Computed values

| formula | symmetry | system | method | remark | result |
|---|---|---|---|---|---|
| gas-phase H2S activation by Mo(CO)5 through oxidative addition to yield MoH(SH)(CO)5 | - | - | transition-state theory with Eckart tunneling on PBE0-D3(BJ)//ωB97X-D3(BJ) | the same calculation in ωB97M-V missed its lab check on rates; overstated, as the saddle lies below the reactants; may be far slower at low pressure | log10 of the high-pressure-limit rate constant (cm³ molecule⁻¹ s⁻¹) at 100 °C -13.4; log10 of the high-pressure-limit rate constant (cm³ molecule⁻¹ s⁻¹) at 200 °C -13.3; log10 of the high-pressure-limit rate constant (cm³ molecule⁻¹ s⁻¹) at 300 °C -13.2; log10 of the high-pressure-limit rate constant (cm³ molecule⁻¹ s⁻¹) at 400 °C -13.0 |
| InGaZnO4 (R3m) with Tl on 6.25% of the Ga sites (7.7×10²⁰ cm⁻³) | - | crystal with Ga and Zn in separate layers, periodic array of neutral dopants, at the undoped r2SCAN lattice, no spin-orbit coupling | r²SCAN | the same calculation in HSE06 missed its lab check | calculated doping-induced change in the separation of the host-like conduction and valence band edges -0.117 eV |
| P replacing Mo at the coincidence interface between tetragonal MoSi2 (110) and β-phase Si3N4 (0001) | - | interfacial solute density of one atom per 0.53 nm², 3:1 surface cells in coincidence at 29.9°, Si3N4 side strained by 3.1% and 2.8% | r²SCAN | this method missed its lab check; an idealized interface, with no sites tried inside the Si3N4; the fracture surfaces are metastable | Rice-Wang embrittlement energy per solute atom, signed negative for embrittlers and positive for cohesion enhancers, solute ending up on the MoSi2 fracture surface 0.12 eV; shift in the work of separation per unit interface area due to segregation, for cleavage leaving the solute on MoSi2 0.04 J/m^2 |
| zinc-blende ZnSe | F-43m | vacancy of Zn, net spin 0 μB at charge 0 and 1 μB at charge -1, in a metastable form at charge -1 | HSE06 | - | acceptor ionization energy (1−/0) 0.63 eV; E_c − ε(1−/0) 1.79 eV |
| GaN | - | Os at the Ga position, charge +3, spin 1, about C3v symmetry, nucleus: Ga with 4 N at 1.91 to 2.07 Å, 3.27 Å from the atom with the most spin, mean of 6 alike | PBEsol on HSE06 geometries | the isotropic part lacks core polarization | isotropic hyperfine parameter a(⁶⁹Ga) 24.0 MHz; anisotropic part (A∥ − a_iso)/2 of the ⁶⁹Ga hyperfine interaction 4.00 MHz |
| bare cubic TaN(100), distorted | - | surface Ta atom (bonded to 5 N, and to S of the adsorbate; 0.1 Å below the adsorbate-free surface's top heavy atom) beside reacted SF4 (split into S (on Ta) and 4 × F (on Ta)), coverage 0.65 per nm² | r²SCAN ΔSCF on r²SCAN+rVV10 geometries | its lab check passed, but had no case like this; the thin slab distorts; the surface is metastable, as it has a lower form; the slab is probably too thin, so it may be 0.4 eV off; other products may be lower | Ta 4f7/2 core-level shift with respect to the substrate line 0.49 eV; initial-state contribution to the Ta 4f7/2 core-level shift relative to the substrate peak -0.03 eV; Ta 4f7/2 core-level shift from the substrate line (final-state part only) 0.52 eV |
| reaction Ru(C2H5)Cp(CO)2* → Ru(cyclo[CCHCHCHCH])(C2H5)(CO)2* + H* on Ru(10-15) | - | - | harmonic transition-state theory on optB88-vdW//rev-vdW-DF2 | the same calculation in rev-vdW-DF2 missed its lab check on barriers; an adsorbate's ring lies on the surface, and has nearly left its metal | lg(k_rev/s⁻¹) at 300 °C, site-normalised, unit coverages -4.2 |
| complex of one oxygen vacancy and 2 hydrogen atoms near the interface of SiO2 on the polar surfaces of GaN | - | amorphous SiO2 on GaN(0001) (Ga face), interface no. 1, 2.5 Å from the interface into the SiO2 | r²SCAN | one site in one model; not checked against measurements | binding energy (positive if bound) relative to 2 separate atoms of interstitial H 3.9 Å into the amorphous SiO2 (Fermi level at the CBM of GaN) 0.76 eV |